Computed values

Sb8SeS5Te6 (space group Cm) was studied in HSE06+D3(BJ) (remark: doubtful: it includes the strain energy of another functional's geometry), where its ΔE_mix vs. R3m Sb4Se3Te3 and R3m Sb4S3Te3 equals -2.189 meV atom⁻¹.